{"formula": "gaseous Ta(OEt)2⁺", "case": "singlet, cation of: diethoxotantalum", "xc": "ωB97X-D3(BJ)", "remark": "a ground state's spin is unsure", "Hirshfeld charge on the Ta atom [e]": 0.85, "Hirshfeld charge on each ethoxo ligand [e]": 0.08}
{"formula": "the aqueous cleavage of the Si-O bond of SiF2-O in the ring SiF2O(SiH2O)4 (a cluster model of SiO2) by acid hydrolysis with H3O⁺", "case": "3 further explicit waters, etchant at 1 mol/L, associative path", "xc": "ωB97M-V/SMD//B3LYP-D4", "remark": "this method missed its lab check; probably too high, as the hydronium must stay beside the bond", "electronic energy of the third intermediate relative to the separated reactants (adduct) [kJ/mol]": -8.2, "electronic energy of the fourth transition state relative to the separated reactants (Si-O breaks) [kJ/mol]": -1.2, "electronic energy of the product complex relative to the separated reactants [kJ/mol]": -23.8}
{"formula": "H interstitial in 1:2:1 (In:Ga:Zn) amorphous In-Ga-Zn oxide", "case": "171-atom cell, configuration 7, Fermi energy at the conduction band edge, ½H2 reference", "xc": "r2SCAN", "remark": "a learned potential made the glass; the activation energy is too high, to judge by measurements", "lowest formation energy plus long-range migration barrier (charge +1) [eV]": 0.38}
{"formula": "monoclinic ZrO2", "sg": "P21/c", "case": "vacancy of Zr, net spin 1 μB at charge -3 and 0 μB at charge -4", "xc": "HSE06", "remark": "one charge is never the lowest (negative U); the host also self-traps holes; such energies were too low in their lab check", "vertical emission energy if radiative (hole capture at charge -4) [eV]": 0.47, "vertical photoionization energy (hole release from charge -3) [eV]": 3.46}